| Formula | System | Theory | Remark | Result |
|---|---|---|---|---|
| the gas-phase dissociation SbCl2(NCO) → SbCl(NCO) + Cl | - | ωB97M-V//ωB97X-D3(BJ) | not checked against measurements | bond dissociation energy (BDE) at 0 K 3.37 eV |
| F/Al(100) with 6.3 F atoms nm⁻² adsorbed on the originally clean surface | reaction 1/2 F2(g) → F(surface), simulation cell with a 1.27 nm² cross-section parallel to the surface | r2SCAN+rVV10 | this method missed its lab check; a rebuilt layer, which a real surface needn't reach | average reaction energy from zero to this coverage -4.76 eV; average reaction energy from 3.1 per nm² to this coverage -4.89 eV |
| polar orthorhombic Hf0.5Zr0.5O2 (space group Pca2_1) with 6.25% of the cations replaced by La and 3.12% of the anions replaced by F | at zero stress, single quasirandom Hf15Zr15La2O62F2 supercell without domain walls, tensor axes: 1 long axis, 3 along P (P = 0 in fluorite) | hybrid DFT (HSE06) | not checked against measurements | piezo coefficient d33 -1.8 pm/V; piezo coefficient d31 -5.5 pm/V; piezo coefficient d32 -1.3 pm/V; piezo coefficient d15 -4.9 pm/V; piezo coefficient d24 7.1 pm/V; film piezoelectric modulus d33,f under substrate clamping, along c -3.62 pm/V |
| gas-phase reaction Ni(CO)3(PF3) → Ni(CO)2(PF3) + CO | - | a collision-limit estimate on PBE0-D3(BJ) | not checked against measurements | log10 of an upper bound on the high-pressure rate constant in s⁻¹ at 200 °C 4.9; log10 of an upper bound on the high-pressure rate constant in s⁻¹ at 300 °C 7.3; log10 of an upper bound on the high-pressure rate constant in s⁻¹ at 400 °C 9.0 |
| second transition structure along the aqueous pathway for H3PO4-facilitated Si–N scission by water in SiCN modeled as a Si(NH2)3-N(CH3)SiH3 cluster | 3 further explicit waters, etchant at 1 mol/L, associative path; at this point: 2 H transfers | ωB97M-V/SMD//B3LYP-D4 | - | Wiberg index of the scissile Si–N bond to the leaving group 0.69; central Si atomic charge (IAO) 1.70 e; IAO charge q(N) of the leaving atom -1.01 e |
| surface-bound Al(N(CH3)2)I on the (110) facet of Al3Ti terminated by aluminum atoms | - | rev-vdW-DF2 | this method missed its lab check | energy of formation from Al(s), CH4(g), NH3(g), HI(g) and H2(g) -1.42 eV |
| decomposition of chemisorbed or physisorbed AlCl2I to surface-bound AlClI and Cl on Al/Ir-terminated IrAl(110) | - | optB88-vdW//rev-vdW-DF2 | this method puts whole depositions too far uphill | ΔE_r (each adsorbed species calculated separately) 0.37 eV |
| ring-to-chain isomerization of adsorbed C6 on Rh(211) | chain-C6: a chain of bare carbon atoms, ring-C6: a ring of bare carbon atoms | optB88-vdW//rev-vdW-DF2 | the same calculation in rev-vdW-DF2 missed its lab check | activation barrier relative to the adsorbed reactant 0.66 eV |